Computed values

Crystal & Case & Theory & Remark & Energy at the proposed path's maximum minus that of the non-interacting adsorbed products [eV] \\
\hline
elementary step O$_3$* → O$_2$* + O* on CH$_2$CHCHCH$_2$-covered Ru(0001) with 2.0 preadsorbed CH$_2$CHCHCH$_2$ per nm² & A = 1.02 nm² & optB88-vdW//rev-vdW-DF2 & the same calculation in rev-vdW-DF2 missed its lab check on clean surfaces' barriers; an adsorbed state may be short-lived; no saddle, as the path falls straight to the products; a reactant or product has no intact minimum; further bonds break past the saddle & 2.91 \\